Calculated properties

4-formula-unit SrTiO3 perovskite supercell with 3 Ba substituted for Sr, lowest arrangement found, (110) film at +2% biaxial strain, space group Pm, pseudocubic axes a ≤ b / PBEsol (remark: not checked against measurements; for one orientation of the dopants; omits the quantum motion that keeps real SrTiO3 non-polar; includes local shifts around the defects) / average Ti polar off-centering along a 0.108 Å / mean polar off-centring of titanium along the b axis 0.108 Å / average polar displacement of Ti along c 0.145 Å